Relaxed structures from a DFT study of interstitial F near the interface of amorphous Al2O3 on amorphous InGaZnO4

They can include metastable forms and reference structures, such as a clean host or a free molecule. Learned potentials proposed many of the starting structures, and made any amorphous part.

A periodic cell (Al52FGa20In20O158Zn20, charge -1), relaxed in r2SCAN:
271
Lattice="11 0 0 0 11 0 0 0 25.6374" pbc="T T T"
O 7.583 9.477 0.205
O 0.295 9.911 0.224
Ga 8.306 3.748 0.311
In 2.567 3.931 0.489
Zn 6.965 0.247 0.696
Zn 3.572 0.529 0.685
O 5.719 7.175 0.674
In 9.418 9.084 1.041
Ga 5.69 5.282 1.089
O 8.961 5.326 1.099
In 3.579 7.496 1.083
O 1.39 7.71 1.132
O 5.846 3.209 1.187
In 10.944 6.135 1.17
O 3.835 5.372 1.295
O 3.083 2.189 1.642
O 9.088 2.654 1.6
Zn 10.991 2.879 1.642
O 3.359 9.793 1.588
O 0.404 0.957 1.722
Zn 1.479 9.639 1.831
O 0.936 4.462 2.165
O 5.821 0.276 2.346
O 8.782 10.59 2.436
O 9.638 7.534 2.522
Ga 5.811 2.102 2.596
O 6.381 5.512 2.877
Zn 8.439 5.809 2.972
Ga 10.359 0.28 3.066
O 4.276 7.657 3.094
Ga 2.836 1.996 3.436
Zn 8.857 2.85 3.506
O 0.399 9.712 3.471
In 4.266 9.844 3.498
O 1.042 6.697 3.7
O 7.172 2.055 3.85
O 4.588 2.641 3.909
Zn 4.998 4.644 4.009
Ga 1.341 4.851 3.961
Ga 10.726 7.972 3.957
O 2.884 0.323 4.138
In 7.356 10.886 4.143
O 9.37 4.535 4.225
O 1.612 2.986 4.333
Zn 2.858 7.096 4.283
In 6.011 7.262 4.314
O 10.105 1.451 4.445
O 6.04 9.318 4.394
O 3.21 5.161 4.566
O 7.915 6.836 5
Zn 1.577 10.161 5.042
O 2.951 8.814 5.13
Ga 5.685 2.367 5.546
O 8.768 10.057 5.462
Zn 0.109 2.955 5.636
O 6.158 4.169 5.568
O 10.635 8.136 5.749
O 6.421 0.764 5.919
O 0.871 4.903 5.884
In 8.324 4.899 5.969
O 5.034 6.782 6.154
In 2.788 4.05 6.397
In 9.707 0.603 6.462
O 4.097 2.336 6.621
In 8.635 8.225 6.583
Zn 0.295 6.539 6.695
O 0.776 10.735 6.712
O 9.648 2.697 6.916
In 3.842 8.264 6.958
Zn 2.691 0.861 7.119
O 1.492 2.493 7.123
O 9.439 6.288 7.31
Zn 5.684 5.358 7.4
O 4.086 10.355 7.359
O 1.683 7.686 7.587
O 7.452 4.481 7.805
O 7.02 8.819 7.807
In 6.308 10.852 7.785
Ga 0.723 9.287 7.884
O 8.379 0.499 8.084
O 3.957 4.512 8.111
Ga 4.319 2.618 8.573
O 10.027 8.994 8.625
O 6.011 1.863 8.664
In 8.021 2.622 8.685
In 0.291 2.951 8.754
Zn 8.765 5.464 8.957
O 4.12 8.23 9.049
O 3.226 1.1 9.12
O 5.811 6.059 9.331
Ga 3.814 10.133 9.28
O 10.938 0.997 9.4
O 1.865 9.694 9.36
O 9.609 3.787 9.55
Zn 2.088 7.623 9.581
In 6.273 8.107 9.656
O 5.615 10.274 9.875
In 9.334 10.796 9.872
O 1.667 3.849 10.025
Ga 4.332 5.238 10.099
O 8.223 6.95 10.148
Zn 1.576 0.44 10.158
Ga 9.85 7.838 10.207
O 0.34 6.831 10.316
O 4.399 3.351 10.371
O 8.079 1.197 10.638
Zn 6.144 1.983 10.728
O 7.279 3.597 10.717
O 2.99 6.404 10.742
Zn 6.968 5.44 11.139
Ga 2.797 2.951 11.243
O 9.763 9.329 11.319
In 1.111 5.299 11.56
O 2.082 1.358 11.722
In 9.041 2.72 11.681
O 3.424 9.363 11.747
O 5.176 5.785 11.871
Ga 4.19 7.471 11.908
O 5.908 8.369 11.935
Zn 5.217 10.33 12.059
O 5.235 1.258 12.24
O 10.72 3.737 12.204
O 2.726 4.189 12.567
F 8.267 4.952 12.706
O 10.124 1.075 12.835
Ga 0.927 1.26 13.131
Ga 9.832 8.998 13.158
Ga 2.377 9.17 13.298
Zn 4.276 4.873 13.419
O 8.435 7.834 13.428
O 0.616 8.323 13.404
O 3.294 7.391 13.488
Ga 5.953 2.081 13.67
O 7.838 2.319 13.703
O 0.594 5.601 13.654
Ga 6.755 8.403 13.698
O 5.912 3.905 13.934
Al 10.959 4.009 13.933
O 1.601 10.777 13.946
O 6.299 10.18 13.993
Al 7.753 4.14 14.161
O 0.957 2.619 14.352
Al 0.705 7.014 14.611
O 9.617 10.007 14.686
In 9.319 1.094 14.817
O 9.459 3.905 14.9
O 3.189 9.266 15.105
O 7.468 5.595 15.155
O 5.776 7.627 15.236
O 4.146 5.716 15.326
Al 3.694 7.541 15.303
O 5.349 1.488 15.35
O 10.302 7.259 15.637
Al 6.192 10.924 15.584
O 2.018 6.801 15.726
Al 2.014 10.45 15.677
O 3.082 3.432 15.834
Al 5.822 5.762 15.873
Al 8.734 6.525 16.017
Al 1.405 2.564 16.11
Al 2.492 5.091 16.11
Al 9.911 8.986 16.111
O 7.804 0.38 16.188
O 2.254 1.036 16.315
Al 4.611 2.782 16.41
O 0.714 4.3 16.362
O 8.266 8.243 16.43
O 0.559 9.661 16.407
O 10.543 1.916 16.48
Al 9.853 3.626 16.713
O 5.75 4.128 16.766
O 5.584 9.783 16.781
Al 6.572 8.247 16.931
O 8.081 2.86 17.235
O 8.953 5.204 17.232
O 3.989 7.704 17.295
O 6.609 6.42 17.433
Al 7.29 4.389 17.613
O 2.784 10.207 17.713
Al 7.901 1.194 17.758
Al 4.247 9.345 17.841
O 4.318 1.957 17.927
O 2.609 5.257 17.88
O 1.557 2.579 18.107
Al 1.042 9.603 18.112
Al 2.657 1.085 18.156
Al 2.786 6.919 18.352
O 10.306 3.522 18.542
Al 1.147 4.354 18.515
O 1.417 7.973 18.605
O 10.216 9.111 18.552
O 6.507 0.567 18.659
O 9.332 0.825 18.738
Al 10.901 1.814 18.675
O 6.772 8.547 18.724
O 0.887 0.218 18.857
O 0.118 5.784 18.865
Al 9.466 5.077 19.224
Al 7.219 6.828 19.166
O 7.476 4.763 19.341
Al 10.712 7.46 19.283
O 8.952 6.868 19.387
Al 5.139 1.542 19.474
O 4.579 9.375 19.642
Al 9.496 10.318 19.648
Al 6.406 10.007 19.796
O 3.364 0.921 19.899
O 3.497 6.775 19.967
O 1.863 4.286 20.307
O 5.98 6.424 20.384
O 0.442 1.92 20.482
O 6.004 2.826 20.462
O 8.015 10.206 20.523
Al 0.983 0.21 20.739
Al 6.177 4.649 20.784
Al 4.868 7.793 20.761
O 5.59 0.379 20.89
O 2.091 9.778 20.858
Al 3.779 10.501 20.95
O 9.788 4.726 20.951
Al 2.96 5.484 21.035
O 0.132 7.488 21.011
O 10.457 10.37 21.089
Al 1.316 3.042 21.444
O 6.218 8.809 21.482
O 4.387 4.586 21.628
Al 6.609 1.681 21.821
Al 0.082 5.791 21.814
Al 1.69 8.181 21.775
O 3.634 8.266 22.025
Al 7.613 9.637 22.145
O 8.278 2.349 22.249
O 1.855 6.291 22.158
O 7.203 4.861 22.31
Al 8.888 4.204 22.39
O 2.7 2.469 22.481
O 1.015 0.457 22.556
O 0.465 3.995 22.637
O 3.889 10.953 22.765
Al 4.151 3.382 22.91
Al 10.624 10.237 22.878
O 7.008 0.117 23.026
O 9.074 9.079 23
O 5.623 2.416 23.131
O 9.807 5.944 23.097
Al 2.486 0.874 23.309
O 0.781 8.851 23.279
O 5.037 6.437 23.623
Al 4.155 7.905 23.646
Al 6.588 5.752 23.721
Al 9.287 7.461 23.765
Al 5.367 10.826 23.751
Al 8.706 1.719 23.869
O 10.005 0.533 24.19
O 9.325 3.544 24.202
O 7.591 7.157 24.203
Al 0.109 3.945 24.326
O 5.366 9.121 24.265
O 4.058 3.469 24.681
O 2.837 8.038 24.774
O 2.17 0.548 24.972
Al 5.718 2.645 25.027
Al 1.054 8.384 25.014
O 6.692 4.594 25.104
O 5.212 0.811 25.233
O 7.512 1.957 25.183
O 0.996 5.16 25.213
O 10.272 7.662 25.231
Al 6.563 8.211 25.21
O 0.6 2.584 25.338
Al 0.457 0.746 25.495

A periodic cell (Al52FGa20In20O158Zn20, net moment 1 μB), relaxed in r2SCAN:
271
Lattice="11 0 0 0 11 0 0 0 25.6374" pbc="T T T"
O 7.578 9.484 0.249
O 0.276 9.904 0.227
Ga 8.273 3.725 0.286
In 2.559 3.948 0.501
Zn 6.845 0.241 0.603
Zn 3.588 0.521 0.693
O 5.705 7.172 0.659
O 8.968 5.31 1.03
Ga 5.682 5.289 1.103
In 10.947 6.119 1.147
In 3.577 7.515 1.093
O 1.383 7.696 1.113
In 9.411 9.083 1.12
O 5.841 3.23 1.17
O 3.826 5.393 1.317
O 3.064 2.2 1.616
O 9.04 2.652 1.596
Zn 10.949 2.868 1.626
O 3.35 9.744 1.552
O 0.394 0.951 1.726
Zn 1.48 9.624 1.831
O 5.608 0.317 2.136
O 0.908 4.443 2.173
Ga 5.81 2.078 2.557
O 9.688 7.481 2.553
O 8.871 10.495 2.634
O 6.422 5.557 2.879
Zn 8.461 5.746 2.901
Ga 10.45 0.286 3.147
O 4.385 7.713 3.107
Ga 2.895 1.996 3.417
In 4.395 9.893 3.416
Zn 8.837 2.814 3.521
O 0.472 9.688 3.515
O 1.155 6.696 3.699
O 7.156 1.937 3.814
O 4.637 2.663 3.891
Zn 5.057 4.682 4.036
Ga 1.373 4.841 3.959
Ga 10.809 7.922 3.98
O 2.961 0.307 4.085
O 9.288 4.526 4.23
Zn 2.97 7.107 4.314
In 6.127 7.368 4.322
O 1.687 2.965 4.356
O 6.192 9.45 4.364
In 7.652 10.916 4.421
O 10.085 1.483 4.469
O 3.246 5.162 4.557
Zn 1.704 10.128 5.027
O 7.987 6.948 5.106
O 3.09 8.812 5.184
Ga 5.765 2.349 5.51
O 6.237 4.156 5.547
Zn 0.109 2.791 5.628
O 10.757 8.06 5.78
O 0.831 4.815 5.854
O 8.95 10.136 5.865
In 8.296 5.006 5.974
O 6.713 0.906 6.091
O 5.142 6.792 6.133
In 2.797 3.95 6.308
O 4.16 2.239 6.551
Zn 0.369 6.453 6.726
In 8.799 8.21 6.746
O 1.019 10.655 6.775
In 3.996 8.261 6.994
In 9.98 0.421 7.123
Zn 2.787 0.846 7.119
O 9.745 2.545 7.13
O 1.503 2.455 7.15
Zn 5.669 5.364 7.418
O 9.495 6.23 7.406
O 4.253 10.363 7.394
O 1.873 7.545 7.633
O 7.469 4.46 7.833
In 6.442 10.811 7.822
O 3.99 4.461 7.949
O 7.065 8.771 7.872
Ga 0.939 9.142 7.872
Ga 4.413 2.698 8.496
O 10.23 8.891 8.537
O 8.416 0.372 8.554
In 8.077 2.584 8.58
O 6.071 1.884 8.652
In 0.285 3.064 8.758
O 3.322 1.182 9.132
Zn 8.588 5.567 9.051
O 4.258 8.287 9.117
O 10.919 1 9.279
O 5.968 6.073 9.328
O 2.008 9.714 9.35
Ga 3.911 10.187 9.285
Zn 2.322 7.567 9.631
O 9.531 3.878 9.662
In 6.36 8.119 9.73
Zn 1.607 0.488 10.021
O 5.678 10.422 9.961
O 1.639 3.862 10.085
Ga 10.069 7.983 10.19
O 4.579 3.399 10.342
O 8.401 7.096 10.294
Ga 4.782 5.253 10.445
In 9.37 0.271 10.534
O 0.577 7.003 10.526
Zn 6.043 1.428 10.599
O 7.96 1.848 10.703
O 3.252 6.356 10.819
Ga 2.925 2.933 11.122
O 9.838 9.422 11.404
O 2.091 1.386 11.623
In 9.262 3.184 11.712
In 1.375 5.372 11.7
O 3.381 9.304 11.814
Ga 4.26 7.497 12.029
O 5.94 8.459 11.999
O 5.456 5.923 12.103
Zn 7.596 6.349 12.074
O 5.066 1.22 12.224
Zn 5.038 10.303 12.27
O 10.141 1.243 12.366
O 2.914 4.125 12.492
O 10.836 4.233 12.501
O 7.966 4.557 12.482
Ga 0.907 1.291 12.999
Ga 9.852 8.931 13.223
O 8.331 7.796 13.296
Ga 2.253 9.05 13.299
Zn 4.343 4.862 13.465
O 3.245 7.369 13.536
O 0.523 8.102 13.548
Ga 5.84 1.951 13.68
O 7.684 2.08 13.74
Ga 6.721 8.491 13.837
O 1.393 10.704 13.79
O 6.265 10.244 14.049
O 5.785 3.744 14.069
Al 7.632 3.971 14.117
Al 10.974 4.165 14.297
O 1.328 5.397 14.3
O 0.723 2.472 14.36
F 9.906 5.865 14.428
O 9.537 10.035 14.657
In 9.253 1.174 14.845
O 9.301 3.523 14.918
Al 0.634 6.938 14.929
O 3.121 9.335 15.042
O 7.403 5.527 15.079
O 5.7 7.632 15.205
O 4.096 5.739 15.303
Al 3.686 7.609 15.336
O 5.246 1.432 15.392
Al 1.893 10.501 15.522
Al 6.181 10.958 15.669
O 2.962 3.41 15.762
Al 5.782 5.73 15.846
Al 8.813 6.462 15.85
Al 2.408 5.113 15.858
O 2.048 7.011 16.021
Al 1.311 2.503 16.104
O 10.376 7.403 16.101
O 8.136 8.211 16.197
O 7.809 0.335 16.267
O 2.231 1.013 16.256
O 0.442 4.171 16.268
Al 9.804 9.092 16.272
Al 4.521 2.806 16.354
O 0.493 9.808 16.363
O 10.471 1.795 16.616
Al 9.71 3.509 16.759
O 5.669 4.13 16.771
O 5.559 9.771 16.782
Al 6.512 8.207 16.911
O 8.892 5.166 17.166
O 7.983 2.841 17.315
O 4.043 7.742 17.268
O 6.548 6.397 17.411
Al 7.217 4.413 17.589
O 2.457 5.201 17.712
Al 7.845 1.179 17.818
Al 4.227 9.369 17.848
O 2.769 10.232 17.761
O 4.263 1.989 17.894
Al 1.041 9.654 18.026
Al 2.644 1.093 18.109
O 1.497 2.546 18.058
Al 2.64 6.92 18.052
O 10.056 9.142 18.38
Al 1.093 4.308 18.476
O 1.308 8.008 18.533
Al 10.835 1.775 18.641
O 10.25 3.504 18.565
O 6.428 0.545 18.659
O 6.765 8.537 18.697
O 9.25 0.842 18.827
O 0.801 0.185 18.865
O 0.079 5.755 18.897
Al 7.167 6.81 19.131
Al 10.633 7.457 19.064
Al 9.401 5.045 19.209
O 7.435 4.794 19.324
O 8.922 6.864 19.341
Al 5.086 1.573 19.437
O 4.553 9.395 19.636
Al 9.449 10.297 19.627
O 3.412 6.793 19.755
Al 6.37 9.99 19.791
O 3.319 0.964 19.871
O 1.837 4.225 20.219
O 5.908 6.429 20.344
O 5.948 2.851 20.425
O 0.4 1.896 20.478
O 7.979 10.175 20.524
Al 0.941 0.19 20.72
Al 4.776 7.786 20.671
Al 6.101 4.667 20.757
Al 2.907 5.497 20.812
O 2.102 9.794 20.846
O 5.537 0.405 20.881
O 0.072 7.509 20.907
Al 3.769 10.568 20.908
O 9.691 4.685 20.954
O 10.457 10.248 21.049
Al 1.311 3.019 21.405
O 6.141 8.809 21.459
O 4.28 4.622 21.562
Al 6.534 1.694 21.795
Al 10.963 5.7 21.796
Al 1.704 8.258 21.76
O 1.69 6.349 21.872
O 3.573 8.135 22.001
Al 7.551 9.612 22.139
O 8.212 2.314 22.21
O 7.132 4.863 22.282
Al 8.761 4.118 22.357
O 0.969 0.424 22.541
O 2.671 2.446 22.464
O 0.506 4.037 22.598
O 3.834 10.912 22.733
Al 4.089 3.429 22.882
Al 10.575 10.216 22.869
O 6.959 0.109 23.008
O 9.029 9.066 22.981
O 5.578 2.482 23.085
O 9.785 5.988 23.081
O 0.739 8.816 23.247
Al 2.444 0.854 23.3
O 4.992 6.387 23.629
Al 4.143 7.869 23.633
Al 6.559 5.753 23.718
Al 5.315 10.801 23.708
Al 8.656 1.677 23.836
Al 9.252 7.472 23.792
O 9.296 3.526 24.118
O 9.958 0.5 24.159
O 7.553 7.164 24.198
O 5.35 9.103 24.25
Al 0.084 3.921 24.289
O 4.018 3.511 24.657
O 2.808 8.016 24.739
O 2.151 0.542 24.968
Al 5.679 2.682 24.985
Al 1.032 8.38 25.011
O 5.155 0.843 25.133
O 7.474 1.958 25.145
O 6.68 4.586 25.079
O 0.981 5.131 25.186
O 10.241 7.677 25.248
Al 6.556 8.224 25.226
O 0.526 2.558 25.311
Al 0.439 0.731 25.499

A periodic cell (Al52FGa20In20O158Zn20, net moment 1 μB), relaxed in r2SCAN:
271
Lattice="11 0 0 0 11 0 0 0 25.6374" pbc="T T T"
O 7.568 9.477 0.232
O 0.266 9.907 0.233
Ga 8.281 3.733 0.308
In 2.561 3.95 0.495
Zn 6.889 0.241 0.641
Zn 3.531 0.534 0.664
O 5.707 7.186 0.664
Ga 5.688 5.3 1.083
O 8.965 5.31 1.079
In 10.942 6.129 1.14
In 3.577 7.515 1.072
O 1.384 7.705 1.114
In 9.404 9.079 1.076
O 5.84 3.218 1.175
O 3.833 5.389 1.312
O 3.076 2.196 1.63
O 9.054 2.65 1.622
Zn 10.963 2.881 1.634
O 3.343 9.798 1.579
O 0.384 0.957 1.744
Zn 1.466 9.626 1.826
O 0.918 4.462 2.168
O 5.804 0.274 2.315
O 9.665 7.508 2.54
Ga 5.815 2.092 2.568
O 8.829 10.539 2.556
O 6.412 5.55 2.87
Zn 8.462 5.772 2.944
Ga 10.403 0.284 3.135
O 4.339 7.703 3.087
Ga 2.873 2.01 3.429
Zn 8.861 2.833 3.534
O 0.437 9.701 3.502
In 4.318 9.881 3.46
O 1.107 6.706 3.704
O 7.16 2.039 3.842
O 4.622 2.668 3.894
Zn 5.03 4.678 3.993
Ga 1.363 4.861 3.957
Ga 10.769 7.947 3.969
O 2.936 0.345 4.151
In 7.458 10.904 4.228
O 1.651 2.992 4.337
O 9.346 4.524 4.259
Zn 2.925 7.112 4.284
In 6.077 7.331 4.305
O 10.102 1.431 4.543
O 6.066 9.402 4.463
O 3.236 5.172 4.554
Zn 1.638 10.158 5.034
O 7.958 6.906 5.05
O 3.015 8.827 5.14
Ga 5.769 2.394 5.507
O 6.211 4.209 5.548
Zn 0.131 2.894 5.626
O 8.795 10.072 5.647
O 10.701 8.093 5.767
O 0.864 4.872 5.885
O 6.696 0.915 6.03
In 8.299 4.991 5.977
O 5.088 6.808 6.126
In 2.819 4.02 6.349
O 4.177 2.308 6.571
In 9.819 0.503 6.699
Zn 0.345 6.511 6.733
In 8.742 8.216 6.684
O 0.885 10.717 6.739
In 3.938 8.296 6.946
Zn 2.784 0.897 7.065
O 1.529 2.487 7.131
O 9.747 2.612 7.072
O 4.216 10.403 7.316
Zn 5.668 5.383 7.383
O 9.458 6.251 7.392
O 1.814 7.647 7.611
O 7.456 4.44 7.829
O 7.057 8.784 7.845
In 6.46 10.818 7.751
Ga 0.85 9.242 7.881
O 4.004 4.494 8.018
O 8.488 0.409 8.387
Ga 4.424 2.705 8.526
O 10.161 8.916 8.547
In 8.092 2.57 8.56
O 6.08 1.88 8.659
In 0.269 3.024 8.723
Zn 8.558 5.564 9.035
O 3.336 1.181 9.12
O 4.234 8.335 9.065
Ga 3.915 10.238 9.201
O 5.961 6.108 9.285
O 1.994 9.764 9.325
O 10.968 1.074 9.434
O 9.529 3.873 9.649
Zn 2.312 7.666 9.599
In 6.327 8.149 9.704
O 5.7 10.407 9.879
O 1.654 3.822 10.035
Zn 1.656 0.515 10.077
Ga 10.014 7.975 10.159
Ga 4.741 5.271 10.349
O 8.362 7.084 10.285
In 9.401 0.204 10.439
O 4.554 3.41 10.377
O 0.547 7.02 10.44
Zn 6.076 1.34 10.588
O 7.995 1.758 10.66
O 3.222 6.382 10.743
Ga 2.913 2.96 11.174
O 9.83 9.394 11.406
In 1.314 5.365 11.483
O 2.14 1.393 11.695
In 9.27 3.126 11.677
O 3.326 9.262 11.835
O 5.426 5.912 12.039
Zn 7.554 6.306 12.039
Ga 4.221 7.472 12.011
O 5.889 8.461 11.991
O 5.058 1.178 12.195
Zn 4.96 10.273 12.329
O 10.116 1.211 12.435
O 7.967 4.51 12.43
O 2.817 4.226 12.493
O 10.839 4.253 12.453
Ga 0.9 1.228 13.018
Ga 9.833 8.872 13.223
O 8.299 7.756 13.268
Ga 2.212 8.986 13.32
Zn 4.329 4.878 13.418
O 3.211 7.288 13.532
O 0.504 8.009 13.554
Ga 5.801 1.926 13.662
O 7.639 2.051 13.707
Ga 6.701 8.468 13.819
O 1.376 10.647 13.818
O 5.751 3.728 14.005
O 6.241 10.222 14.043
Al 7.598 3.941 14.063
Al 10.906 4.08 14.225
O 0.754 2.464 14.335
F 9.912 5.822 14.416
O 1.276 5.246 14.521
O 9.531 9.979 14.655
In 9.221 1.114 14.765
O 9.27 3.473 14.871
O 7.391 5.508 15.017
Al 0.616 6.9 14.988
O 3.134 9.296 15.02
O 5.688 7.613 15.194
O 4.121 5.717 15.299
Al 3.694 7.585 15.344
O 5.23 1.408 15.382
Al 1.916 10.454 15.561
Al 6.167 10.931 15.664
O 2.978 3.394 15.789
Al 5.802 5.705 15.832
Al 8.787 6.434 15.837
Al 2.52 5.112 15.935
O 2.066 6.988 16.004
Al 1.342 2.484 16.076
O 10.348 7.364 16.107
O 7.802 0.314 16.242
O 2.236 0.995 16.248
O 0.404 4.131 16.239
O 8.121 8.187 16.185
Al 9.798 9.055 16.297
Al 4.524 2.76 16.38
O 0.492 9.765 16.363
O 10.475 1.808 16.564
Al 9.625 3.461 16.74
O 5.673 4.095 16.744
O 5.544 9.743 16.771
Al 6.503 8.184 16.912
O 8.852 5.116 17.118
O 7.952 2.798 17.309
O 4.042 7.704 17.293
O 6.545 6.367 17.392
Al 7.195 4.375 17.608
O 2.474 5.189 17.743
O 2.764 10.196 17.711
Al 7.832 1.133 17.81
O 4.256 1.954 17.917
Al 4.224 9.341 17.857
O 1.498 2.563 18.037
Al 1.025 9.623 18.039
Al 2.622 1.06 18.128
Al 2.662 6.9 18.15
O 10.077 9.135 18.392
O 10.236 3.489 18.525
O 1.325 7.991 18.547
Al 10.844 1.775 18.641
Al 1.123 4.308 18.564
O 6.418 0.51 18.652
O 6.753 8.514 18.689
O 0.843 0.201 18.827
O 9.268 0.815 18.779
O 0.083 5.739 18.829
Al 7.17 6.788 19.128
Al 9.417 5.054 19.183
Al 10.658 7.437 19.176
O 7.433 4.766 19.322
O 8.914 6.843 19.278
Al 5.079 1.531 19.469
O 4.543 9.363 19.637
Al 9.443 10.284 19.63
O 3.401 6.752 19.827
Al 6.358 9.96 19.803
O 3.308 0.912 19.885
O 1.846 4.232 20.276
O 5.913 6.404 20.34
O 0.417 1.905 20.443
O 5.963 2.816 20.44
O 7.971 10.174 20.515
Al 0.953 0.192 20.708
Al 4.785 7.76 20.691
Al 6.121 4.641 20.777
O 2.064 9.764 20.84
O 5.536 0.372 20.889
O 9.73 4.732 20.917
O 0.059 7.498 20.926
Al 3.742 10.499 20.938
Al 2.909 5.491 20.956
O 10.437 10.325 21.044
Al 1.273 3.016 21.44
O 6.162 8.784 21.446
O 4.329 4.594 21.598
Al 1.629 8.164 21.719
Al 6.566 1.675 21.813
Al 0.007 5.812 21.758
O 3.581 8.187 21.985
O 1.776 6.274 22.074
Al 7.554 9.612 22.138
O 8.241 2.342 22.239
O 7.165 4.86 22.291
Al 8.855 4.197 22.374
O 0.969 0.45 22.524
O 2.659 2.464 22.484
O 0.392 3.969 22.607
Al 10.582 10.224 22.849
O 3.832 10.925 22.755
Al 4.105 3.4 22.899
O 6.957 0.105 23.007
O 9.031 9.079 22.984
O 5.582 2.432 23.113
O 9.768 5.955 23.067
O 0.734 8.829 23.249
Al 2.436 0.861 23.295
O 5.006 6.416 23.631
Al 4.128 7.888 23.615
Al 6.566 5.752 23.71
Al 5.318 10.818 23.728
Al 9.263 7.467 23.76
Al 8.685 1.721 23.858
O 9.974 0.522 24.175
O 9.291 3.543 24.194
O 7.566 7.162 24.192
O 5.348 9.112 24.238
Al 0.084 3.926 24.308
O 4.031 3.486 24.674
O 2.818 8.049 24.753
O 2.122 0.54 24.959
Al 5.69 2.659 25.007
Al 1.032 8.388 24.994
O 6.679 4.598 25.096
O 5.169 0.816 25.204
O 7.482 1.951 25.169
O 0.987 5.138 25.191
O 10.248 7.663 25.229
Al 6.549 8.22 25.201
O 0.546 2.57 25.34
Al 0.415 0.738 25.499
